Computed values

compound & space group & functional & result \\
\hline
Ba3LaPt2O9 & C2/c, monoclinic & DFT (r2SCAN) & electrons per atom (filled shells, Ba 5p) 5.9; band centre from the Fermi level (filled shells, Ba 5p) -11.69 eV; electrons per atom (filled shells, La 5d) 1.4; band centre from the Fermi level (filled shells, La 5d) -3.14 eV; electrons per atom (filled shells, La 4f) 0.3; band centre from the Fermi level (filled shells, La 4f) -2.04 eV \\
TiNbMnRh & P4mm & DFT (r2SCAN) & electrons per atom (filled shells, Rh 4d) 8.3; band centre from the Fermi level (filled shells, Rh 4d) -3.33 eV \\
Y5Ru2Zn & I4/mcm, tetragonal & DFT (r2SCAN) & electrons per atom (filled shells, Y 4d) 2.0; band centre from the Fermi level (filled shells, Y 4d) -1.73 eV; electrons per atom (filled shells, Ru 4d) 7.6; band centre from the Fermi level (filled shells, Ru 4d) -1.92 eV; electrons per atom (filled shells, Zn 3d) 9.9; band centre from the Fermi level (filled shells, Zn 3d) -7.06 eV \\
NH4TlCl4 & I41/a & r2SCAN+rVV10 & electrons per atom (filled shells, Tl 6s) 1.0; band centre from the valence band top (filled shells, Tl 6s) -5.67 eV; electrons per atom (filled shells, Tl 6p) 0.8; band centre from the valence band top (filled shells, Tl 6p) -1.93 eV; electrons per atom (filled shells, N 2p) 4.2; band centre from the valence band top (filled shells, N 2p) -6.92 eV \\
Gd4Hf3O12 & P-1, triclinic & DFT (r2SCAN) & electrons per atom (filled shells, O 2p) 4.9; band centre from the valence band top (filled shells, O 2p) -1.99 eV \\
La2Ir3ZnSn4 & P-4m2, tetragonal & DFT (r2SCAN) & electrons per atom (filled shells, La 5d) 2.1; band centre from the Fermi level (filled shells, La 5d) -2.34 eV; electrons per atom (filled shells, La 4f) 0.2; band centre from the Fermi level (filled shells, La 4f) -1.60 eV; electrons per atom (filled shells, Ir 5d) 8.2; band centre from the Fermi level (filled shells, Ir 5d) -2.39 eV \\
Sc5Zr5Sn6 & Amm2, orthorhombic & DFT (r2SCAN) & electrons per atom (filled shells, Sn 5p) 3.2; band centre from the Fermi level (filled shells, Sn 5p) -2.65 eV \\
Ba5AlI5 & C2/m & r2SCAN+rVV10 & electrons per atom (filled shells, Ba 5p) 6.0; band centre from the Fermi level (filled shells, Ba 5p) -14.76 eV; electrons per atom (filled shells, Al 3p) 3.9; band centre from the Fermi level (filled shells, Al 3p) -0.34 eV; electrons per atom (filled shells, I 5p) 5.7; band centre from the Fermi level (filled shells, I 5p) -4.88 eV \\
Au6InSn & P4/mmm, tetragonal & DFT (r2SCAN) & electrons per atom (filled shells, Sn 5s) 1.7; band centre from the Fermi level (filled shells, Sn 5s) -7.36 eV; electrons per atom (filled shells, Sn 5p) 2.9; band centre from the Fermi level (filled shells, Sn 5p) -4.12 eV \\
Cu3SiO4 & I-42m, tetragonal & DFT (r2SCAN) & electrons per atom (filled shells, Cu 3d) 9.6; band centre from the Fermi level (filled shells, Cu 3d) -1.36 eV; electrons per atom (filled shells, Si 3p) 0.9; band centre from the Fermi level (filled shells, Si 3p) -6.90 eV; electrons per atom (filled shells, O 2p) 5.2; band centre from the Fermi level (filled shells, O 2p) -5.73 eV \\
Cu2P3O9 & C2/m, monoclinic & r2SCAN+U & electrons per atom (filled shells, Cu 3d) 9.5; band centre from the Fermi level (filled shells, Cu 3d) -2.99 eV; electrons per atom (filled shells, P 3p) 1.0; band centre from the Fermi level (filled shells, P 3p) -7.69 eV; electrons per atom (filled shells, O 2p) 4.8; band centre from the Fermi level (filled shells, O 2p) -5.48 eV \\
AsP & P-3m1, trigonal & r2SCAN+rVV10 & electrons per atom (filled shells, As 4s) 1.8; band centre from the Fermi level (filled shells, As 4s) -11.33 eV; electrons per atom (filled shells, As 4p) 3.1; band centre from the Fermi level (filled shells, As 4p) -4.65 eV; electrons per atom (filled shells, P 3p) 3.3; band centre from the Fermi level (filled shells, P 3p) -4.34 eV \\